Simulation summary

Crystal & Symmetry & System & Method & Result \\
\hline
CaNiRuGe2 & I-4m2 & (100) surface, 6.0 Å film & HSE06 hybrid DFT & density of states within about 0.2 eV of the Fermi energy 0.389 states/eV per atom \\
V$_4$SbSe$_8$ & F$\bar{4}$3m, no. 216 & (001) slab, 10.2 Å thick layer & DFT (PBEsol) & density of states within about 0.2 eV of the Fermi energy 0.548 states/eV per atom; spin polarization around the Fermi energy -27.76 %; maximum atom-resolved spin moment 1.008 μB \\
Sc$_2$NiAl & P4/mmm, no. 123 & (110) slab, 9.1 Å thick layer & DFT-LDA & density of states within about 0.2 eV of the Fermi energy 0.851 states/eV per atom \\
Sc$_3$GeS$_2$ & - & (001) thin film, slab thickness ca. 11 Å, Miller indices {110} in the underlying cubic lattice, Al substitution at the outermost Sc positions & DFT (PBEsol) & density of states within about 0.2 eV of the Fermi energy 0.423 states/eV per atom \\
Ta$_3$Al & - & (010) thin film, about 10 Å thick, orientation given in the ordered crystal's axes, with indium in place of the outermost aluminum & HSE12 & density of states within about 0.2 eV of the Fermi energy 0.625 states/eV per atom \\
YIn$_6$ & P4/nbm, no. 125 & (101) slab, 7.7 Å thick layer & DFT (PBEsol) & density of states within about 0.2 eV of the Fermi energy 0.540 states/eV per atom \\
Ti$_2$TaZn$_6$ & P6/mmm, no. 191 & (10$\bar{1}$0) slab, 12.6 Å thick layer & HSE06 hybrid DFT & density of states within about 0.2 eV of the Fermi energy 0.559 states/eV per atom \\
YRhSb & F$\bar{4}$3m, no. 216 & (110) slab, 9.1 Å thick layer & AM05 & density of states within about 0.2 eV of the Fermi energy 0.741 states/eV per atom \\
Ti3GaC & P4/mbm & - & HISS & density of states within about 0.2 eV of the Fermi energy 0.407 states/eV per atom \\
PdAg$_2$ & Pnma, no. 62 & (100) slab, 11.5 Å thick layer & r2SCAN+SOC & density of states within about 0.2 eV of the Fermi energy 0.282 states/eV per atom \\
RuCo$_2$Ni$_3$Al$_6$ & P2/m, no. 10 & (100) slab, 18.1 Å thick layer & r2SCAN meta-GGA & density of states within about 0.2 eV of the Fermi energy 0.376 states/eV per atom; spin polarization around the Fermi energy 14.13 %; maximum atom-resolved spin moment 1.201 μB \\
Pd$_5$CuGa$_6$ & Cmmm, no. 65 & (010) slab, 19.5 Å thick layer & HSE06 hybrid DFT & density of states within about 0.2 eV of the Fermi energy 0.268 states/eV per atom \\